{"compound": "IrAg2Zn5 intermetallic", "space_group": "C2/m", "system": "neutral silver monovacancy, 32-atom cell, μi = μi(pure element)", "method": "MACE-MPA-0 (machine-learned potential)", "formation energy E_f [eV]": 0.47}